{"formula": "Zr2CuAs", "sg": "Amm2", "xc": "r²SCAN", "volume [Å³ per atom]": 18.0}